crystal  space group  functional  remark  E_mix (ref. Y2SiTe and Y2SiS, both P4/mmm) [meV per atom]
monoclinic Y6Si3Te2S  C2/m, monoclinic  WC  doubtful: it includes the strain energy of another functional's geometry  3.888